First-principles data

hydroxylated (-111) face of monoclinic-phase ZrO2 bearing 4.5 bridging OH groups per square nanometer, C atom (bonded to H and 2 C; one of 3 alike) of intact adsorbed pyridine, adsorbate coverage of 0.75 per nm²; PBEsol ΔSCF on r2SCAN+rVV10 geometries (remark: not checked against measurements); shift in C 1s binding energy relative to C with H and 2 C neighbours in gas-phase pyridine, averaged over 3 such atoms -0.50 eV